Calculated properties

When the bcc Mo(110)/melt-quenched MoO<sub>3</sub>/bcc Mo(110) junction with a MoO<sub>3</sub> thickness of about 7 Å (small samples, N = 3, lowest-energy one taken, film stack named from the bottom layer upward, close-packed directions parallel) is calculated with r²SCAN (remark: a learned potential made the glass; the film has reacted with the leads), the mean Bader partial charge of O in the interlayer is -1.15 e and the mean Bader partial charge of Mo in the interlayer is 1.99 e. When the fcc Ir(001)/O/fcc Ir(001) junction with 3.4 O atoms per nm² (layers listed bottom to top, close-packed directions aligned) is calculated with r²SCAN (remark: an idealized interface), the mean Bader partial charge of O in the interlayer is -0.85 e and the shortest oxygen-iridium distance is 1.97 angstrom. When the bcc W(110)/fcc Cu(111) interface with 7 O atoms/nm² (stacking from bottom to top, 14:18 coincidence cell, strain ≤ 1.3%, close-packed rows rotated by 6° from one crystal to the next) is calculated with r²SCAN (remark: an idealized interface), the mean Bader partial charge of O in the interlayer is -1.18 e, the shortest oxygen-copper distance is 1.93 angstrom and the shortest oxygen-tungsten distance is 1.99 angstrom. We ran r²SCAN on O at 15.6 atoms per nm² sandwiched between hcp Ru(10-10) leads (layers listed bottom to top, close-packed directions aligned) (remark: an idealized interface) and found that its mean Bader partial charge of O in the interlayer is -0.95 e and its shortest oxygen-ruthenium distance is 2.02 angstrom. When the Cu(111) (A1)/Ru(0001) (A3) interphase boundary containing 14.9 O atoms nm⁻² (stacking from bottom to top, 13:12 coincidence cell, strain ≤ 1.4%, close-packed rows rotated by 16° from one crystal to the next) is calculated with r²SCAN (remark: an idealized interface), the mean Bader partial charge of O in the interlayer is -0.96 e, the shortest oxygen-copper distance is 1.90 angstrom and the shortest oxygen-ruthenium distance is 1.97 angstrom. When the C11b MoSi2(110) / 2.8 O atoms per nm² / C11b MoSi2(110) junction (listed from the bottom up, close-packed rows parallel) is calculated with r²SCAN (remark: an idealized interface), the mean Bader partial charge of O in the interlayer is -1.70 e, the shortest oxygen-silicon distance is 1.69 angstrom and the shortest oxygen-molybdenum distance is 2.00 angstrom. We ran r²SCAN on the bcc Mo(110) / 15.5 O atoms per nm² / hcp Ru(0001) junction (stacking from bottom to top, 14:15 coincidence cell, strain ≤ 1.4%, close-packed rows rotated by 11° from one crystal to the next) (remark: an idealized interface; a lower structure may exist) and found that its mean Bader partial charge of O in the interlayer is -1.18 e, its shortest oxygen-molybdenum distance is 2.04 angstrom and its shortest oxygen-ruthenium distance is 3.46 angstrom. We ran r²SCAN on the bcc Mo(001)/O (6.7 atoms/nm²)/bcc Mo(001) interface (layers listed bottom to top, close-packed directions aligned) (remark: an idealized interface) and found that its mean Bader partial charge of O in the interlayer is -1.15 e and its shortest oxygen-molybdenum distance is 1.99 angstrom. We ran r²SCAN on the B20 CoSi(001)/B20 CoSi(001) interface with 2.6 × 10¹⁴ O atoms/cm² (layers listed bottom to top, close-packed directions aligned) (remark: an idealized interface) and found that its mean Bader partial charge of O in the interlayer is -1.65 e, its shortest oxygen-silicon distance is 1.69 angstrom and its shortest oxygen-cobalt distance is 1.97 angstrom. We ran r²SCAN on FeB-type TiSi(010) / 3.1 O atoms nm⁻² / FeB-type TiSi(010) (layers listed bottom to top, close-packed directions aligned) (remark: an idealized interface; a lower structure may exist) and found that its mean Bader partial charge of O in the interlayer is -1.53 e, its shortest oxygen-silicon distance is 1.70 angstrom and its shortest oxygen-titanium distance is 2.00 angstrom. When the junction of two C54 TiSi<sub>2</sub>(001) slabs with an interlayer of 3.4 oxygen atoms per nm² (order: bottom to top, close-packed rows: parallel, axis convention: a < b < c) is calculated with r²SCAN (remark: an idealized interface), the mean Bader partial charge of O in the interlayer is -1.68 e, the shortest oxygen-silicon distance is 1.72 angstrom and the shortest oxygen-titanium distance is 1.95 angstrom. When the fcc Cu(001)/O/fcc Cu(001) junction with 15.6 O atoms per nm² (layers listed bottom to top, close-packed directions aligned) is calculated with r²SCAN (remark: an idealized interface; a lower structure may exist), the mean Bader partial charge of O in the interlayer is -1.11 e and the shortest oxygen-copper distance is 1.82 angstrom. We ran r²SCAN on the bcc Mo(110)/melt-quenched Mo<sub>2</sub>O<sub>5</sub>/bcc Mo(110) junction with a Mo<sub>2</sub>O<sub>5</sub> thickness of about 7 Å (small samples, N = 3, lowest-energy one taken, film stack named from the bottom layer upward, close-packed directions parallel) (remark: a learned potential made the glass; the film has reacted with the leads) and found that its mean Bader partial charge of O in the interlayer is -1.13 e and its mean Bader partial charge of Mo in the interlayer is 1.62 e. When MnP-type NiSi(010) / 7 O atoms nm⁻² / MnP-type NiSi(010) (layers listed bottom to top, close-packed directions aligned) is calculated with r²SCAN (remark: an idealized interface), the mean Bader partial charge of O in the interlayer is -1.71 e, the shortest oxygen-silicon distance is 1.62 angstrom and the shortest oxygen-nickel distance is 2.84 angstrom. When the NiSi<sub>2</sub>/O/NiSi<sub>2</sub> stack (fluorite (111) leads, both Si-terminated, 8 O atoms/nm²) (layers from bottom to top, close-packed rows in parallel, the two leads related by a twin) is calculated with r²SCAN (remark: an idealized interface), the mean Bader partial charge of O in the interlayer is -1.70 e, the shortest oxygen-silicon distance is 1.64 angstrom and the shortest oxygen-nickel distance is 3.36 angstrom. We ran r²SCAN on the bcc Mo(110)/melt-quenched MoO<sub>2</sub>/bcc Mo(110) junction with a MoO<sub>2</sub> thickness of about 14 Å (small samples, N = 3, lowest-energy one taken, film stack named from the bottom layer upward, close-packed directions parallel) (remark: a learned potential made the glass) and found that its mean Bader partial charge of O in the interlayer is -1.13 e and its mean Bader partial charge of Mo in the interlayer is 1.76 e.